Calculated properties

formula; symmetry; system; theory; remark; result
amorphous In-Ga-Zn-O (In:Ga:Zn = 1:1:4); -; "O atom (of a hydroxyl; neighbours Zn at 1.99 Å (which has 4 O), In at 2.17 Å (6 O), Ga at 2.27 Å (5 O); H at 0.982 Å; 0.98 Å from the defect) at interstitial H (charge +1; as a hydroxyl; nearest metals Zn at 2.3 Å, Ga at 2.6 Å, Ga at 2.7 Å, In at 2.9 Å and Zn at 2.9 Å)"; HSE06 on r²SCAN geometries; "such values missed their lab check; a learned potential made the glass"; "¹⁷O quadrupole coupling constant (C_Q) -5.05 MHz; quadrupolar asymmetry 0.51"
2H-aluminum nitride; -; lithium–sulfur defect pair (Li_{Al}–S_{N}), charge +1, spin 1, about Cs symmetry, nucleus: Al with 4 N at 1.86 to 1.93 Å, 1.93 Å from the atom with the most spin, mean of 2 alike; hybrid DFT (HSE06); the isotropic part lacks core polarization; "principal ²⁷Al hyperfine coupling of smallest magnitude -8.91 MHz; principal ²⁷Al hyperfine coupling of second-largest magnitude -12.3 MHz; largest-magnitude principal value of the ²⁷Al hyperfine tensor -12.6 MHz"
the reaction CH3OH* → CH2OH* + H* on Ir(211) precovered with 1.8 CH2CHCH2 per nm²; -; 1.09 nm² cell; rev-vdW-DF2; this method missed its lab check on clean surfaces' barriers; "activation energy from the adsorbed reactant 0.51 eV; reverse activation barrier from the separately adsorbed products 1.29 eV; ΔEa,app (covered − clean), with gas-phase reference states 0.22 eV"
silicon-I; -; fluorine–oxygen defect pair (F_{i}–O_{i}), spin state with total moment 1 μB for defect charge 0 and 0 μB for defect charge -1, metastable form of the defect at charge 0; HSE06 + one-dimensional multiphonon theory; "one charge is never the lowest (negative U); from an extrapolated curve; near or past the s-wave limit, so it only shows fast capture; such values missed their lab check badly, and real capture can be far faster"; "hole capture cross section by direct multiphonon emission at 300 K for the defect in charge state -1 7.3e-13 cm²; hole capture cross section by direct multiphonon emission at 150 K for the defect in charge state -1 1.7e-12 cm²; hole capture cross section by direct multiphonon emission at 450 K for the defect in charge state -1 4.2e-13 cm²; hole capture coefficient Cp at 300 K by direct multiphonon capture, initial charge state -1 1.1e-05 cm³/s; Ea of the hole-capture cross-section σp(T) around 300 K (initial charge state q = -1) -0.04 eV"
rhodium; Fm-3m; Mo solute atom at the (111) surface, Mo dopant occupying a step-edge Rh lattice site, one dopant per 8.0 Å step length, non-reconstructed (332) vicinal slab, 12.3 Å terraces, close-packed B-step with a triangular microfacet; DFT (PBEsol); -; "height relative to the unrelaxed step edge -0.16 Å; lateral distance from the unrelaxed step edge (positive towards the lower terrace) -0.15 Å; d_min(Mo-Rh) 2.46 Å"
Zr diffusion along the coincidence interface of Ir(111) with Ti-terminated TiN(111); -; matched at 16:13 surface cells, rotated by 13.9°, TiN strained by 0.8% and 0.8%; RPBE; "the same calculation in r2SCAN missed its lab check; an idealized interface; metastable, as the host can rebuild around the defect"; relative energy of the substitutional Zr–vacancy pair on Ir sites, referenced to the most stable Zr state there 0.86 eV
N_O-H complex near the a-Al2O3/a-InGa3Zn2O8 interface; -; d_int = 0.2 Å (in a-InGa3Zn2O8, from interface #1); TASK; "one site in one model; a metastable level in HSE06; the glass itself may hold the carrier; the passivant doesn't stay bonded at the defect; includes a wider rearrangement of the stack; its depth differs with its charge; the same calculation in HSE06 missed its lab check"; (+2/+1) charge transition level above the a-InGa3Zn2O8 VBM 0.33 eV
ferroelectric orthorhombic hafnium oxide; -; magnesium–tantalum defect pair (Mg_{Hf}–Ta_{Hf}), charge 0, spin 1/2, about C1 symmetry, nucleus: Mg with 7 O at 2.10 to 2.44 Å, part of the defect, 2.1 Å from the atom with the most spin; hybrid DFT (HSE06); "this charge is never the stable one; the electron may be partly the host's own; the isotropic part lacks core polarization"; "²⁵Mg isotropic hyperfine coupling constant 2.75 MHz; ²⁵Mg axial hyperfine parameter b (A∥ = a + 2b) -0.25 MHz"
Si0.5Ge0.5(100)-(2×1), with one H on each dimer atom, then modified (added HCl: 2.4 per nm²); -; recoil ejection of H from the surface, kick along the outward normal to the H atom, which has 1 H-Ge bond to the surface and lies 1.84 Å below the highest atom, 1.22 nm² cell at 0 K; DFT (r2SCAN); on a coarse k-mesh that may miss the band edges; computed pre-recoil slab bandgap 1.84 eV
zinc blende GaN co-doped with 12.5% Be and 12.5% Hf on the cation sites; -; cell and ions relaxed to zero stress, single Ga36Be6Hf6N48 SQS cell; HSE06 on r²SCAN+rVV10 geometries; this method missed its lab check; computed bandgap (counting any defect levels) 3.29 eV
silicon-rich hydrogenated amorphous silicon nitride (SiN:H) with 13% H (modelled as Si52N56H16); -; reaction Si-H + HCl → Si-Cl + H2 of one molecule with one Si-H bond, at one 1.48 Å bond picked as typical, with the attacked Si bonded to 1 H and 3 N, and the leaving H to 1 Si, with the molecule beside it, before it reacts; r²SCAN+rVV10; the glass is a bond-switching model; "net Bader charge of the silicon atom under attack 3.01 e; net atomic charge of the leaving H from Bader analysis -0.67 e; Bader effective charge of the Cl atom originating from the molecule -0.43 e; net Bader charge on the transferring H 0.36 e"
BH3 adsorbed on Mo(321) precovered with 16.2 B per nm²; -; 1.11 nm² cell; optB88-vdW//rev-vdW-DF2; "the same calculation in rev-vdW-DF2 missed its lab check on clean surfaces; the search may have missed a lower arrangement of the layer"; "ΔE_ads (negative for stable adsorption) -2.59 eV; change in E_ads with respect to the pristine surface (positive = less strongly bound) 0.05 eV"
surface-fluorinated rutile-type SnO2(110) with an areal F density of 9.3 nm⁻²; -; reaction Sn* + 4 F* + 2 H(Me2amd)(g) → Sn vacancy + SnF2(Me2amd)2(g) + 2 HF(g) (Me2amd = N,N'-dimethylacetamidinate) at a top Sn atom (originally bonded to 5 O and 1 F), 1.29 nm² surface cell; ωB97M-V//r²SCAN+rVV10; "r2SCAN+rVV10 missed its lab check on which materials etch; sensitive to the slab's thickness"; energy of the overall reaction per atom removed 5.25 eV
low quartz (silica); -; carbon–hydrogen defect pair (C_{Si}–H_{i}), spin state with total moment 1 μB for defect charge 0 and 0 μB for defect charge -1, metastable form of the defect at charge -1; DFT (r2SCAN); "it has rearranged away from the named sites; one charge is never the lowest (negative U); such values missed their lab check"; emission linewidth at 0 K for hole capture by the -1 charge state 0.76 eV
cubic diamond (carbon); -; beryllium–sulfur defect pair (Be_{C}–S_{C}), charge -1, spin 1/2, about Cs symmetry, nucleus: C with 3 C at 1.51 Å and 1 Be at 1.61 Å, 2.54 Å from the atom with the most spin; hybrid DFT (HSE06); -; "A(¹³C) principal value (smallest in magnitude) 23.7 MHz; ¹³C hyperfine tensor eigenvalue with the second-largest absolute value 23.9 MHz; largest-magnitude principal component of the carbon-13 HFC tensor 29.0 MHz; core polarisation term of the ¹³C isotropic HFCC -1.08 MHz"
hexagonal lanthanum oxide; -; yttrium–oxygen defect pair (Y_{La}–O_{i}), charge state -2, 4-fold coordinated O site, C1 symmetry; PBEsol at r²SCAN's lattice; the structure may be metastable in r2SCAN; O–Y bond length at the defect 2.201 Å
Si3H8* → SiH3SiHSiH3* + H* on the Si-terminated NiSi2(111) surface with 5.2 CH2CHCH2/nm² preadsorbed; -; surface cell area 1.15 nm²; RPBE//rev-vdW-DF2; "the layer has a lower arrangement that the search missed; the surface itself rearranges; the layer rearranges into a lower form than its reference; the search may have missed a lower arrangement of the layer; the barrier may be too low, as DFT didn't follow the whole path"; transition-state energy relative to the gas-phase reactant 2.20 eV
adsorbed Si3H8 on CoSi(100) (mixed Co/Si termination, 13.7 Si/nm² preadsorbed); -; surface cell area 1.17 nm²; optB88-vdW//rev-vdW-DF2; the same calculation in rev-vdW-DF2 missed its lab check on clean surfaces; ΔE_ads (negative for stable adsorption) -0.68 eV
cristobalite-like germanium diselenide; I-42d; ruthenium on the germanium site (Ru_{Ge}); r²SCAN+rVV10; this charge state isn't settled; Q_Bader(Ru), q = -2 0.48 e
O vacancy in the vicinity of the a-SiO2/a-Al2O3 interface; -; 2.1 Å into the amorphous Al2O3 from interface 1, total charge +2, reaction: H in the O vacancy + H on a nearby anion → the vacancy + H2; HISS + transition-state theory with a kT/h prefactor; "one path at one site in one model; an end point may not be fully relaxed; may include a change elsewhere in the stack; not checked against measurements"; "log10 of the ZPE-corrected reverse rate constant in s⁻¹ at 125 °C -1.1; log10 of the ZPE-corrected reverse rate constant in s⁻¹ at 400 °C 4.9"
a-GaZnO (Ga:Zn = 1:2); -; "H atom (of a hydroxyl; nearest O at 0.968 and 2.24 Å; its O has Zn at 2.05 Å (which has 3 O), Zn at 2.08 Å (5 O), Zn at 2.16 Å (5 O)) at interstitial H (charge -1; as a hydroxyl; nearest metals Zn at 2.2 Å, Zn at 2.4 Å, Zn at 2.4 Å, Zn at 2.4 Å and Zn at 2.7 Å)"; DFT (r2SCAN); "such values missed their lab check, which had only other elements; a learned potential made the glass; metals trap two of the electrons, and in HSE06 such forms are almost never as stable as charge +1; includes a lasting rearrangement of the glass"; "²H NMR quadrupolar coupling parameter C_Q 0.302 MHz; quadrupolar asymmetry 0.01"
H-decorated O vacancy near the interface of amorphous HfO2 on amorphous SiO2; -; d_int = 5.5 Å (in a-SiO2, from interface #1); hybrid DFT (HSE06); "one site in one model; this method missed its lab check"; isotropic Si-29 hyperfine coupling constant of the atom with the largest spin density, charge state 0 -1017.5 MHz
interstitial H atom in the vicinity of the a-HfO2/a-Al2O3 interface; -; within amorphous Al2O3, 1.1 Å off interface 1, attached to 1 O in charge state q = +1, to 1 Al and 1 Hf in charge state q = -1; HISS; "one site in one model; shallow levels aren't counted; its depth differs with its charge"; "stable charge state at the VBM of amorphous HfO2 1 e; most stable charge state when EF lies at the CBM of a-HfO2 -1 e"
Zn2SnO4; P4122; Mg on Sn's site; DFT (r2SCAN); -; "d_min(Mg–O), q = 0 2.00 Å; off-centre displacement of the Mg atom at charge 0 0.26 Å; d_min(Mg–O), q = -1 2.06 Å; off-centre displacement of the Mg atom at charge -1 0.04 Å; d_min(Mg–O), q = -2 2.03 Å; off-centre displacement of the Mg atom at charge -2 0.01 Å"